Relaxed structures from a DFT study of B at the coincidence interface of Cu(111) with Ta-terminated trigonal Ta2N(0001)

They can include metastable forms and reference structures, such as a clean host or a free molecule. Learned potentials proposed many of the starting structures, and made any amorphous part.

A periodic cell (BCu90N18Ta36), relaxed in r2SCAN with the first 31 atoms held:
145
Lattice="8.849 2.1896 0 -6.3207 6.5687 0 0 0 24.4581" pbc="T T T"
N 0.414 4.614 19.546
N 3.371 5.349 19.546
N 1.256 7.543 19.546
N -0.437 1.718 19.59
N 2.528 2.434 19.555
N 5.494 3.158 19.59
N -2.545 3.871 19.59
N -4.647 6.081 19.555
N -1.689 6.802 19.555
Ta 1.271 1.219 20.847
Ta 4.208 1.929 20.847
Ta -2.966 5.6 20.847
Ta 7.206 2.64 20.903
Ta -0.844 3.46 20.903
Ta 2.095 4.14 20.853
Ta 4.999 4.837 20.903
Ta 0.005 6.324 20.853
Ta 2.941 7.042 20.853
Cu 0.53 4.938 23.033
Cu 3.032 5.288 23.033
Cu -3.376 7.295 23.031
Cu 1.479 7.28 23.033
Cu 0.284 0.52 23.115
Cu 1.645 2.766 23.072
Cu 4.096 3.133 23.115
Cu -1.868 5.094 23.115
Cu -4.493 5.151 23.072
Cu -0.961 7.4 23.072
Cu -0.794 2.678 23.284
Cu 6.504 2.988 23.284
Cu 5.651 5.271 23.284
Cu 2.955 2.183 0.732
Cu 1.732 4.365 0.693
Cu 0.377 6.529 0.693
Cu -4.642 6.582 0.732
Cu -2.125 6.561 0.731
Cu 2.928 6.621 0.693
Cu 0.459 2.141 0.823
Cu 5.407 2.176 0.822
Cu 7.938 2.178 0.772
Cu -0.809 4.33 0.772
Cu -3.357 4.441 0.822
Cu 4.228 4.438 0.772
Cu 6.735 4.379 0.898
Cu 2.944 3.647 2.819
Cu 0.43 3.652 2.838
Cu -0.853 5.837 2.82
Cu 1.678 5.838 2.787
Cu 4.195 5.851 2.837
Cu 0.408 8.012 2.837
Cu 2.942 8.031 2.819
Cu -0.84 1.449 2.877
Cu 4.194 1.448 2.855
Cu 1.694 1.455 2.855
Cu 5.455 3.643 2.876
Cu -2.113 3.664 2.876
Cu -3.382 5.855 2.855
Cu 0.411 0.718 4.921
Cu 2.939 0.727 4.93
Cu -0.848 2.916 4.92
Cu 1.673 2.92 4.917
Cu 4.196 2.921 4.922
Cu 6.728 2.912 4.919
Cu -4.648 5.102 4.914
Cu -2.11 5.11 4.922
Cu 0.415 5.112 4.907
Cu 2.933 5.106 4.905
Cu 5.466 5.111 4.919
Cu -0.849 7.296 4.915
Cu 1.678 7.289 4.904
Cu 0.416 2.173 6.994
Cu 2.941 2.2 6.98
Cu 5.452 2.185 6.994
Cu 7.961 2.181 6.986
Cu -0.836 4.346 6.988
Cu -3.376 4.386 6.992
Cu 1.677 4.378 7.005
Cu 4.215 4.405 6.987
Cu 6.729 4.373 6.98
Cu -4.662 6.559 6.979
Cu -2.106 6.553 6.98
Cu 0.41 6.559 7.005
Cu 2.933 6.566 7.004
Cu 4.18 1.408 9.048
Cu 1.723 1.46 9.049
Cu 3.039 3.717 9.047
Cu -0.846 5.71 9.048
Cu -3.415 5.876 9.048
Cu 2.823 8.076 9.046
Cu -0.859 1.484 9.053
Cu -2.146 3.627 9.053
Cu 0.482 3.583 9.117
Cu 5.492 3.631 9.054
Cu 1.673 5.834 9.103
Cu 4.216 5.93 9.115
Cu 0.318 7.989 9.116
B 2.938 0.733 10.719
Cu 2.174 2.923 11.149
Cu -4.899 5.55 11.147
Cu -1.103 6.862 11.15
Cu 0.526 1.198 11.162
Cu 4.541 2.58 11.162
Cu 6.934 2.931 11.178
Cu -0.971 3.095 11.177
Cu 5.37 4.921 11.177
Cu -2.583 4.98 11.161
Cu 0.511 4.955 11.208
Cu 3.02 5.277 11.207
Cu 1.492 7.291 11.207
Ta 2.937 0.732 13.013
Ta 0.805 2.946 13.347
Ta 4.614 6.537 13.346
Ta 5.92 1.471 13.35
Ta 3.754 3.685 13.354
Ta 6.73 4.381 13.385
Ta -1.234 5.116 13.353
Ta 1.673 5.84 13.4
Ta 2.5 8.719 13.356
N -0.422 1.693 14.641
N 2.521 2.396 14.585
N 5.451 3.162 14.64
N -2.535 3.91 14.64
N -4.615 6.106 14.585
N -1.731 6.83 14.586
N 0.417 4.623 14.683
N 3.359 5.362 14.682
N 1.251 7.538 14.683
Ta 1.265 1.216 15.894
Ta 4.194 1.943 15.895
Ta 7.15 2.682 15.928
Ta -0.855 3.407 15.928
Ta 2.098 4.136 15.929
Ta 5.05 4.87 15.928
Ta -2.961 5.614 15.892
Ta -0.012 6.33 15.929
Ta 2.942 7.06 15.931
Ta 5.892 1.462 18.283
Ta 8.843 2.191 18.284
Ta 0.833 2.91 18.281
Ta 3.792 3.64 18.284
Ta 6.736 4.374 18.307
Ta -1.275 5.099 18.283
Ta 1.678 5.834 18.281
Ta 4.635 6.561 18.282
Ta -3.376 7.292 18.276

A periodic cell (BCu90N18Ta36), relaxed in r2SCAN with the first 31 atoms held:
145
Lattice="8.849 2.1896 0 -6.3207 6.5687 0 0 0 24.4581" pbc="T T T"
N 0.414 4.614 19.546
N 3.371 5.349 19.546
N 1.256 7.543 19.546
N -0.437 1.718 19.59
N 2.528 2.434 19.555
N 5.494 3.158 19.59
N -2.545 3.871 19.59
N -4.647 6.081 19.555
N -1.689 6.802 19.555
Ta 1.271 1.219 20.847
Ta 4.208 1.929 20.847
Ta -2.966 5.6 20.847
Ta 7.206 2.64 20.903
Ta -0.844 3.46 20.903
Ta 2.095 4.14 20.853
Ta 4.999 4.837 20.903
Ta 0.005 6.324 20.853
Ta 2.941 7.042 20.853
Cu 0.53 4.938 23.033
Cu 3.032 5.288 23.033
Cu -3.376 7.295 23.031
Cu 1.479 7.28 23.033
Cu 0.284 0.52 23.115
Cu 1.645 2.766 23.072
Cu 4.096 3.133 23.115
Cu -1.868 5.094 23.115
Cu -4.493 5.151 23.072
Cu -0.961 7.4 23.072
Cu -0.794 2.678 23.284
Cu 6.504 2.988 23.284
Cu 5.651 5.271 23.284
Cu 2.934 2.161 0.723
Cu 1.709 4.34 0.691
Cu -2.146 6.535 0.722
Cu 0.354 6.502 0.684
Cu -4.664 6.557 0.723
Cu 2.903 6.595 0.69
Cu 0.439 2.115 0.814
Cu 5.385 2.151 0.804
Cu 7.916 2.152 0.761
Cu -0.834 4.304 0.77
Cu -3.385 4.416 0.817
Cu 4.205 4.414 0.764
Cu 6.712 4.354 0.886
Cu 1.655 1.414 2.836
Cu 4.158 1.405 2.83
Cu 0.387 3.61 2.83
Cu 2.904 3.606 2.81
Cu -3.424 5.814 2.833
Cu -0.892 5.789 2.812
Cu 1.635 5.79 2.787
Cu 4.148 5.801 2.825
Cu 0.371 7.964 2.816
Cu 2.901 7.985 2.802
Cu -0.88 1.407 2.851
Cu -2.164 3.617 2.863
Cu 5.415 3.595 2.853
Cu 0.353 0.661 4.88
Cu -0.918 2.861 4.891
Cu 1.615 2.867 4.895
Cu 4.142 2.86 4.899
Cu 6.682 2.85 4.884
Cu -4.707 5.03 4.875
Cu -2.176 5.041 4.892
Cu 0.358 5.046 4.916
Cu 2.872 5.038 4.917
Cu 5.393 5.027 4.905
Cu -3.434 7.238 4.888
Cu -0.9 7.23 4.887
Cu 1.621 7.224 4.892
Cu 0.312 2.119 6.919
Cu 2.877 2.126 6.932
Cu 5.417 2.121 6.929
Cu -3.47 4.26 6.941
Cu -4.735 6.463 6.89
Cu -2.183 6.457 6.92
Cu 7.905 2.111 6.962
Cu -0.93 4.281 6.973
Cu 1.607 4.287 7.041
Cu 4.104 4.294 7.038
Cu 6.647 4.294 6.959
Cu 0.335 6.484 7.008
Cu 2.856 6.485 6.995
Cu 1.563 1.356 8.835
Cu 4.196 1.327 8.875
Cu -3.526 5.707 8.913
Cu -0.941 1.409 9.038
Cu -2.256 3.538 9.039
Cu 5.406 3.558 9.039
Cu 2.77 7.995 9.021
Cu 0.34 3.516 9.083
Cu -0.958 5.646 9.057
Cu 1.594 5.736 9.105
Cu 4.081 5.773 9.128
Cu 0.288 7.933 9.098
Cu 2.86 3.452 9.238
Cu 2.872 0.722 10.717
Cu 0.608 1.393 11.124
Cu 4.45 2.589 11.113
Cu -2.603 4.989 11.124
Cu -5.018 5.4 11.139
Cu -1.021 6.879 11.145
Cu 6.918 2.888 11.179
Cu -1.083 3.077 11.167
Cu 0.439 4.897 11.193
Cu 2.879 4.942 11.22
Cu 5.295 4.92 11.2
Cu 1.46 7.211 11.194
B 2.422 2.633 11.594
Ta 2.96 0.765 13.23
Ta 0.878 2.978 13.281
Ta -1.228 5.129 13.34
Ta 4.634 6.55 13.348
Ta 2.523 8.754 13.323
Ta 5.924 1.491 13.359
Ta -2.1 2.196 13.391
Ta 3.761 3.67 13.371
Ta 1.688 5.857 13.406
N -0.392 1.717 14.627
N -2.518 3.92 14.64
N -4.622 6.112 14.615
N -1.696 6.835 14.633
N 2.522 2.422 14.656
N 5.469 3.17 14.66
N 0.423 4.638 14.678
N 3.371 5.373 14.684
N 1.269 7.564 14.665
Ta 1.259 1.225 15.921
Ta 4.219 1.955 15.935
Ta 7.165 2.689 15.931
Ta -0.842 3.417 15.924
Ta 2.105 4.15 15.945
Ta 5.062 4.881 15.929
Ta -2.949 5.615 15.907
Ta -0.002 6.346 15.938
Ta 2.957 7.076 15.934
Ta -0.004 0.003 18.29
Ta 5.894 1.464 18.291
Ta 0.835 2.913 18.288
Ta 3.794 3.643 18.29
Ta 6.738 4.376 18.306
Ta -1.273 5.103 18.284
Ta 1.681 5.837 18.28
Ta 4.636 6.564 18.286
Ta -3.375 7.293 18.281

A periodic cell (BCu90N18Ta36), relaxed in r2SCAN with the first 31 atoms held:
145
Lattice="8.849 2.1896 0 -6.3207 6.5687 0 0 0 24.4581" pbc="T T T"
N 0.414 4.614 19.546
N 3.371 5.349 19.546
N 1.256 7.543 19.546
N -0.437 1.718 19.59
N 2.528 2.434 19.555
N 5.494 3.158 19.59
N -2.545 3.871 19.59
N -4.647 6.081 19.555
N -1.689 6.802 19.555
Ta 1.271 1.219 20.847
Ta 4.208 1.929 20.847
Ta -2.966 5.6 20.847
Ta 7.206 2.64 20.903
Ta -0.844 3.46 20.903
Ta 2.095 4.14 20.853
Ta 4.999 4.837 20.903
Ta 0.005 6.324 20.853
Ta 2.941 7.042 20.853
Cu 0.53 4.938 23.033
Cu 3.032 5.288 23.033
Cu -3.376 7.295 23.031
Cu 1.479 7.28 23.033
Cu 0.284 0.52 23.115
Cu 1.645 2.766 23.072
Cu 4.096 3.133 23.115
Cu -1.868 5.094 23.115
Cu -4.493 5.151 23.072
Cu -0.961 7.4 23.072
Cu -0.794 2.678 23.284
Cu 6.504 2.988 23.284
Cu 5.651 5.271 23.284
Cu 2.932 2.192 0.723
Cu 1.711 4.375 0.685
Cu 0.354 6.539 0.681
Cu -4.664 6.592 0.725
Cu -2.148 6.57 0.718
Cu 2.905 6.633 0.679
Cu 0.439 2.15 0.819
Cu 5.38 2.186 0.807
Cu 7.915 2.19 0.763
Cu -0.829 4.338 0.766
Cu 4.205 4.449 0.761
Cu -3.38 4.451 0.808
Cu 6.714 4.389 0.888
Cu 1.656 1.473 2.842
Cu 4.154 1.462 2.832
Cu 0.392 3.669 2.825
Cu 2.902 3.663 2.801
Cu -3.424 5.872 2.834
Cu -0.894 5.855 2.798
Cu 1.636 5.856 2.768
Cu 4.152 5.868 2.812
Cu 0.366 8.03 2.817
Cu 2.899 8.048 2.801
Cu -0.879 1.468 2.861
Cu -2.155 3.682 2.857
Cu 5.415 3.658 2.851
Cu 0.355 0.744 4.892
Cu 2.885 0.751 4.902
Cu -0.909 2.947 4.894
Cu 1.614 2.943 4.9
Cu 4.14 2.941 4.887
Cu 6.676 2.936 4.894
Cu -4.709 5.124 4.879
Cu -2.167 5.142 4.894
Cu 0.353 5.139 4.878
Cu 2.87 5.13 4.876
Cu 5.406 5.127 4.881
Cu -0.906 7.322 4.889
Cu 1.619 7.315 4.883
Cu 2.875 2.23 6.947
Cu -3.448 4.39 6.92
Cu 4.128 4.429 6.939
Cu 6.659 4.4 6.947
Cu -4.733 6.588 6.926
Cu 0.31 2.208 6.958
Cu 5.398 2.226 6.951
Cu 7.908 2.213 6.965
Cu -0.92 4.389 6.966
Cu 1.58 4.414 6.965
Cu -2.172 6.604 6.959
Cu 0.336 6.588 6.975
Cu 2.856 6.598 6.977
Cu 1.595 1.52 8.932
Cu -3.486 5.831 8.9
Cu 4.162 1.549 9.016
Cu -2.224 3.643 9.018
Cu 5.361 3.708 8.996
Cu 2.888 3.757 8.97
Cu -0.948 5.762 9.034
Cu 0.285 8.027 9.038
Cu 2.798 8.123 9.033
Cu -1.009 1.476 9.091
Cu 0.364 3.61 9.09
Cu 1.576 5.883 9.092
Cu 4.12 5.93 9.057
Cu -3.462 7.235 10.788
Cu 0.42 1.171 11.118
Cu -1.069 3.02 11.145
Cu -2.531 5.006 11.111
Cu -4.984 5.398 11.136
Cu -1.015 6.952 11.122
Cu 6.299 2.844 11.16
Cu 2.311 2.947 11.162
Cu 0.448 4.913 11.196
Cu 5.271 5.032 11.151
Cu 2.913 5.303 11.16
Cu 1.425 7.408 11.204
B 4.259 2.056 11.688
Ta 0.798 2.942 13.325
Ta 3.81 3.654 13.294
Ta -1.227 5.095 13.35
Ta 4.636 6.53 13.348
Ta -3.37 7.294 13.285
Ta 2.51 8.72 13.343
Ta 5.914 1.469 13.39
Ta -2.085 2.195 13.379
Ta 1.675 5.84 13.376
N 2.533 2.425 14.61
N -2.525 3.897 14.648
N -4.637 6.079 14.629
N -1.706 6.814 14.64
N -0.407 1.685 14.651
N 5.461 3.161 14.65
N 0.43 4.617 14.675
N 3.364 5.362 14.659
N 1.275 7.535 14.689
Ta 1.266 1.214 15.916
Ta 4.207 1.947 15.929
Ta 7.163 2.678 15.941
Ta -0.844 3.401 15.928
Ta 2.114 4.128 15.925
Ta 5.053 4.865 15.93
Ta -2.953 5.596 15.92
Ta -0.005 6.322 15.942
Ta 2.956 7.06 15.942
Ta 5.893 1.459 18.287
Ta 8.844 2.193 18.293
Ta 0.835 2.91 18.284
Ta 3.792 3.64 18.291
Ta 6.736 4.374 18.308
Ta -1.276 5.099 18.289
Ta 1.679 5.832 18.28
Ta 4.636 6.56 18.29
Ta -3.375 7.291 18.28

A periodic cell (BCu91N18Ta36), relaxed in r2SCAN with the first 31 atoms held:
146
Lattice="8.849 2.1896 0 -6.3207 6.5687 0 0 0 24.4581" pbc="T T T"
N 0.414 4.614 19.546
N 3.371 5.349 19.546
N 1.256 7.543 19.546
N -0.437 1.718 19.59
N 2.528 2.434 19.555
N 5.494 3.158 19.59
N -2.545 3.871 19.59
N -4.647 6.081 19.555
N -1.689 6.802 19.555
Ta 1.271 1.219 20.847
Ta 4.208 1.929 20.847
Ta -2.966 5.6 20.847
Ta 7.206 2.64 20.903
Ta -0.844 3.46 20.903
Ta 2.095 4.14 20.853
Ta 4.999 4.837 20.903
Ta 0.005 6.324 20.853
Ta 2.941 7.042 20.853
Cu 0.53 4.938 23.033
Cu 3.032 5.288 23.033
Cu -3.376 7.295 23.031
Cu 1.479 7.28 23.033
Cu 0.284 0.52 23.115
Cu 1.645 2.766 23.072
Cu 4.096 3.133 23.115
Cu -1.868 5.094 23.115
Cu -4.493 5.151 23.072
Cu -0.961 7.4 23.072
Cu -0.794 2.678 23.284
Cu 6.504 2.988 23.284
Cu 5.651 5.271 23.284
Cu 2.917 2.16 0.706
Cu 7.895 2.157 0.746
Cu 1.694 4.343 0.673
Cu 4.188 4.421 0.745
Cu -2.166 6.537 0.709
Cu 0.332 6.506 0.665
Cu -4.681 6.56 0.71
Cu 2.883 6.603 0.666
Cu 0.425 2.116 0.803
Cu 5.362 2.155 0.787
Cu -0.85 4.307 0.753
Cu -3.401 4.421 0.8
Cu 6.696 4.359 0.872
Cu 1.599 5.796 2.745
Cu -0.912 1.412 2.828
Cu 1.627 1.414 2.809
Cu 4.127 1.404 2.807
Cu -2.191 3.628 2.831
Cu 0.357 3.614 2.799
Cu 2.874 3.603 2.77
Cu 5.383 3.601 2.819
Cu -3.458 5.815 2.811
Cu -0.926 5.796 2.786
Cu 4.111 5.814 2.78
Cu 0.333 7.968 2.789
Cu 2.863 7.99 2.77
Cu 0.309 0.663 4.837
Cu 1.571 2.865 4.844
Cu 6.626 2.855 4.845
Cu -4.761 5.04 4.838
Cu 2.822 5.039 4.834
Cu 5.343 5.051 4.83
Cu 1.569 7.224 4.842
Cu -0.964 2.872 4.851
Cu 4.1 2.857 4.855
Cu -2.223 5.056 4.863
Cu 0.304 5.055 4.868
Cu -3.478 7.238 4.859
Cu -0.947 7.237 4.872
Cu 0.257 2.121 6.861
Cu 2.81 2.119 6.881
Cu 5.345 2.121 6.928
Cu 7.841 2.099 6.876
Cu -3.526 4.278 6.885
Cu -1.002 4.299 6.937
Cu 1.532 4.303 6.93
Cu 4.066 4.307 6.907
Cu 6.558 4.318 6.864
Cu -4.789 6.476 6.86
Cu -2.239 6.478 6.907
Cu 2.795 6.459 6.909
Cu 0.274 6.486 6.981
Cu -1.111 1.411 8.834
Cu 1.488 1.378 8.84
Cu 4.06 1.331 8.91
Cu 2.837 3.575 8.938
Cu -3.57 5.681 8.87
Cu 2.721 7.917 8.88
Cu -2.304 3.533 9.011
Cu 0.251 3.552 8.973
Cu 5.287 3.559 9.007
Cu 4.041 5.758 9.022
Cu -1.036 5.687 9.053
Cu 1.514 5.738 9.076
Cu 0.212 7.938 9.068
Cu -0.014 0.679 10.731
Cu -3.604 7.076 10.761
Cu 1.675 2.883 10.901
Cu 4.105 2.604 11.061
Cu -0.992 2.91 11.121
Cu -2.541 4.898 11.125
Cu 3.781 7.299 11.059
Cu 6.495 2.866 11.166
Cu 5.232 4.942 11.168
Cu 0.314 4.957 11.189
Cu 2.836 5.01 11.159
Cu -1.166 6.958 11.16
Cu 1.336 7.253 11.192
B 1.335 1.244 11.975
Ta 3.018 0.76 13.35
Ta 2.539 8.744 13.324
Ta 5.936 1.478 13.371
Ta -2.124 2.216 13.399
Ta 0.818 2.962 13.378
Ta 3.818 3.707 13.375
Ta -1.226 5.133 13.358
Ta 1.696 5.858 13.382
Ta 4.661 6.54 13.379
N -0.401 1.7 14.649
N 2.538 2.443 14.647
N -4.615 6.108 14.638
N 5.484 3.165 14.673
N -2.5 3.925 14.675
N 0.431 4.665 14.696
N 3.37 5.378 14.688
N -1.637 6.815 14.684
N 1.266 7.544 14.687
Ta 1.276 1.229 15.93
Ta 4.227 1.962 15.941
Ta 7.179 2.692 15.943
Ta -0.834 3.419 15.947
Ta 2.12 4.144 15.947
Ta 5.069 4.882 15.935
Ta -2.938 5.613 15.939
Ta 2.965 7.076 15.946
Ta 0.012 6.338 15.969
Ta -0.001 0.004 18.296
Ta 5.895 1.466 18.298
Ta 0.837 2.913 18.292
Ta 3.796 3.643 18.295
Ta 6.74 4.376 18.309
Ta -1.274 5.101 18.3
Ta 1.688 5.836 18.29
Ta 4.639 6.562 18.291
Ta -3.373 7.295 18.286

A periodic cell (BCu91N18Ta36), relaxed in r2SCAN with the first 31 atoms held:
146
Lattice="8.849 2.1896 0 -6.3207 6.5687 0 0 0 24.4581" pbc="T T T"
N 0.414 4.614 19.546
N 3.371 5.349 19.546
N 1.256 7.543 19.546
N -0.437 1.718 19.59
N 2.528 2.434 19.555
N 5.494 3.158 19.59
N -2.545 3.871 19.59
N -4.647 6.081 19.555
N -1.689 6.802 19.555
Ta 1.271 1.219 20.847
Ta 4.208 1.929 20.847
Ta -2.966 5.6 20.847
Ta 7.206 2.64 20.903
Ta -0.844 3.46 20.903
Ta 2.095 4.14 20.853
Ta 4.999 4.837 20.903
Ta 0.005 6.324 20.853
Ta 2.941 7.042 20.853
Cu 0.53 4.938 23.033
Cu 3.032 5.288 23.033
Cu -3.376 7.295 23.031
Cu 1.479 7.28 23.033
Cu 0.284 0.52 23.115
Cu 1.645 2.766 23.072
Cu 4.096 3.133 23.115
Cu -1.868 5.094 23.115
Cu -4.493 5.151 23.072
Cu -0.961 7.4 23.072
Cu -0.794 2.678 23.284
Cu 6.504 2.988 23.284
Cu 5.651 5.271 23.284
Cu 2.933 2.21 0.712
Cu -0.827 4.355 0.745
Cu 1.715 4.395 0.67
Cu 4.208 4.467 0.746
Cu -4.666 6.61 0.705
Cu -2.147 6.586 0.703
Cu 0.355 6.556 0.671
Cu 2.907 6.651 0.669
Cu 0.441 2.167 0.803
Cu 5.382 2.2 0.796
Cu 7.916 2.205 0.756
Cu -3.378 4.47 0.788
Cu 6.716 4.403 0.871
Cu -0.876 1.5 2.834
Cu 1.653 1.503 2.809
Cu 4.155 1.492 2.806
Cu -2.154 3.715 2.818
Cu 0.393 3.708 2.784
Cu 2.909 3.701 2.77
Cu 5.421 3.688 2.825
Cu -3.432 5.904 2.795
Cu -0.894 5.888 2.77
Cu 1.639 5.892 2.75
Cu 4.156 5.901 2.79
Cu 0.372 8.06 2.806
Cu 2.899 8.078 2.787
Cu 2.875 0.794 4.847
Cu -0.909 3.001 4.839
Cu 1.614 2.999 4.828
Cu 4.147 2.988 4.839
Cu -2.185 5.187 4.829
Cu 0.354 5.193 4.839
Cu 2.879 5.184 4.845
Cu 5.417 5.172 4.844
Cu 0.35 0.789 4.861
Cu 6.689 2.986 4.868
Cu -4.712 5.168 4.86
Cu -0.901 7.364 4.856
Cu 1.622 7.361 4.882
Cu 2.862 2.289 6.844
Cu -2.171 2.285 6.916
Cu 0.312 2.286 6.866
Cu 5.416 2.284 6.888
Cu -3.461 4.44 6.89
Cu -0.962 4.483 6.868
Cu 1.596 4.482 6.891
Cu 4.155 4.484 6.884
Cu -2.197 6.644 6.867
Cu -4.748 6.652 6.891
Cu 7.91 2.274 6.965
Cu 0.335 6.647 6.973
Cu 2.861 6.654 6.987
Cu 4.135 1.545 8.825
Cu 1.552 1.639 8.85
Cu 0.236 3.799 8.861
Cu 2.935 3.792 8.858
Cu 5.435 3.754 8.948
Cu -3.522 5.888 8.855
Cu -0.946 1.592 9.033
Cu -2.236 3.736 9.012
Cu -1.011 5.901 8.994
Cu 1.588 5.909 9.099
Cu 4.129 5.967 9.06
Cu 0.289 8.098 9.051
Cu 2.8 8.187 9.053
Cu 2.81 0.772 10.683
Cu 1.556 3.445 10.751
Cu 4.216 2.932 10.89
Cu 0.43 1.204 11.136
Cu 6.71 2.989 11.137
Cu -2.487 5.163 11.104
Cu -1.119 7.268 11.056
Cu -0.974 3.18 11.162
Cu 5.387 5.113 11.166
Cu 0.228 5.321 11.178
Cu 2.986 5.328 11.189
Cu -4.934 5.435 11.151
Cu 1.485 7.429 11.213
B 2.543 2.287 11.905
Ta 0.863 2.916 13.338
Ta -3.356 7.238 13.321
Ta -2.085 2.17 13.384
Ta 3.763 3.645 13.351
Ta -1.24 5.101 13.374
Ta 1.687 5.825 13.402
Ta 4.635 6.52 13.368
Ta -0.368 8.03 13.368
Ta 2.526 8.711 13.378
N -0.399 1.684 14.661
N 2.535 2.405 14.709
N 5.464 3.147 14.658
N -2.517 3.883 14.656
N 0.434 4.61 14.69
N 3.367 5.345 14.696
N -4.636 6.067 14.671
N -1.666 6.812 14.667
N 1.267 7.525 14.685
Ta 7.165 2.67 15.941
Ta -0.837 3.393 15.934
Ta 5.063 4.854 15.933
Ta -2.943 5.586 15.929
Ta 1.263 1.201 15.953
Ta 4.227 1.933 15.954
Ta 2.11 4.129 15.969
Ta 0.004 6.319 15.954
Ta 2.954 7.048 15.958
Ta 8.843 2.189 18.296
Ta 0.834 2.908 18.296
Ta 3.796 3.639 18.298
Ta 6.738 4.371 18.309
Ta -1.273 5.097 18.29
Ta 1.682 5.831 18.29
Ta 4.636 6.56 18.29
Ta -3.374 7.289 18.287
Ta -0.425 8.026 18.297

A periodic cell (BCu91N18Ta36), relaxed in r2SCAN with the first 31 atoms held:
146
Lattice="8.849 2.1896 0 -6.3207 6.5687 0 0 0 24.4581" pbc="T T T"
N 0.414 4.614 19.546
N 3.371 5.349 19.546
N 1.256 7.543 19.546
N -0.437 1.718 19.59
N 2.528 2.434 19.555
N 5.494 3.158 19.59
N -2.545 3.871 19.59
N -4.647 6.081 19.555
N -1.689 6.802 19.555
Ta 1.271 1.219 20.847
Ta 4.208 1.929 20.847
Ta -2.966 5.6 20.847
Ta 7.206 2.64 20.903
Ta -0.844 3.46 20.903
Ta 2.095 4.14 20.853
Ta 4.999 4.837 20.903
Ta 0.005 6.324 20.853
Ta 2.941 7.042 20.853
Cu 0.53 4.938 23.033
Cu 3.032 5.288 23.033
Cu -3.376 7.295 23.031
Cu 1.479 7.28 23.033
Cu 0.284 0.52 23.115
Cu 1.645 2.766 23.072
Cu 4.096 3.133 23.115
Cu -1.868 5.094 23.115
Cu -4.493 5.151 23.072
Cu -0.961 7.4 23.072
Cu -0.794 2.678 23.284
Cu 6.504 2.988 23.284
Cu 5.651 5.271 23.284
Cu 2.973 2.166 0.707
Cu -0.79 4.313 0.75
Cu 1.751 4.348 0.672
Cu -2.108 6.545 0.712
Cu 0.392 6.511 0.671
Cu -4.626 6.566 0.71
Cu 2.943 6.607 0.673
Cu 0.477 2.121 0.796
Cu 5.422 2.156 0.801
Cu 7.952 2.161 0.75
Cu -3.34 4.429 0.802
Cu 4.246 4.423 0.751
Cu 6.752 4.364 0.875
Cu -0.81 1.422 2.832
Cu 1.724 1.428 2.811
Cu 4.223 1.414 2.814
Cu -2.085 3.638 2.836
Cu 0.459 3.624 2.798
Cu 2.975 3.616 2.78
Cu 5.485 3.609 2.832
Cu -3.356 5.828 2.813
Cu -0.821 5.806 2.779
Cu 1.708 5.808 2.751
Cu 4.223 5.819 2.795
Cu 0.441 7.98 2.796
Cu 2.971 8.001 2.779
Cu -4.606 5.053 4.847
Cu 0.452 0.681 4.856
Cu -0.811 2.881 4.864
Cu 1.712 2.883 4.857
Cu 4.242 2.873 4.861
Cu 6.78 2.87 4.86
Cu -2.069 5.074 4.857
Cu 0.458 5.075 4.856
Cu 2.975 5.059 4.852
Cu 5.507 5.055 4.854
Cu 1.724 7.247 4.854
Cu -3.342 7.255 4.866
Cu -0.8 7.256 4.853
Cu 0.45 2.132 6.908
Cu 5.536 2.146 6.907
Cu 8.033 2.125 6.925
Cu 2.99 2.152 6.892
Cu -3.314 4.295 6.879
Cu -0.789 4.314 6.922
Cu 1.726 4.327 6.939
Cu 4.261 4.329 6.925
Cu 6.785 4.316 6.916
Cu -4.613 6.491 6.877
Cu -2.05 6.514 6.888
Cu 0.464 6.513 6.948
Cu 2.989 6.501 6.933
Cu -3.332 5.729 8.841
Cu 1.749 1.369 8.872
Cu 4.298 1.406 8.885
Cu -0.806 1.394 8.987
Cu -2.042 3.539 8.98
Cu 0.509 3.54 9.018
Cu 3.067 3.624 8.991
Cu 5.554 3.587 9.002
Cu -0.82 5.706 8.986
Cu 1.721 5.777 9.031
Cu 4.3 5.821 8.987
Cu 0.428 7.95 9.046
Cu 2.933 7.981 8.976
Cu -3.215 7.133 10.76
Cu 0.515 0.863 11.019
Cu 2.028 2.653 10.962
Cu -2.29 4.91 11.033
Cu -4.714 5.314 11.044
Cu 4.481 2.643 11.09
Cu -0.828 2.892 11.14
Cu 0.404 4.968 11.112
Cu 5.482 4.955 11.134
Cu 3.157 5.319 11.072
Cu -0.854 6.976 11.09
Cu 6.883 2.861 11.16
Cu 1.647 7.301 11.169
B 1.96 4.204 12.036
Ta -4.199 4.375 13.35
Ta -3.396 7.282 13.266
Ta 2.502 8.733 13.348
Ta 5.897 1.495 13.357
Ta 0.79 2.922 13.391
Ta 3.743 3.68 13.36
Ta 6.728 4.392 13.381
Ta -1.275 5.146 13.359
Ta 1.665 5.875 13.43
N 2.513 2.424 14.639
N -4.647 6.095 14.644
N -1.714 6.839 14.646
N -0.459 1.675 14.675
N 5.463 3.175 14.661
N -2.532 3.907 14.665
N 0.397 4.627 14.687
N 3.36 5.372 14.676
N 1.23 7.588 14.698
Ta 1.248 1.225 15.931
Ta 4.192 1.956 15.93
Ta 5.04 4.876 15.944
Ta -2.966 5.611 15.918
Ta 2.938 7.071 15.95
Ta 7.14 2.69 15.961
Ta -0.866 3.414 15.955
Ta 2.091 4.143 15.95
Ta -0.024 6.34 15.954
Ta 5.888 1.46 18.299
Ta 8.844 2.193 18.298
Ta 0.833 2.912 18.293
Ta 3.79 3.643 18.294
Ta 6.733 4.379 18.321
Ta -1.279 5.103 18.294
Ta 1.678 5.836 18.286
Ta 4.632 6.565 18.292
Ta -3.378 7.293 18.284
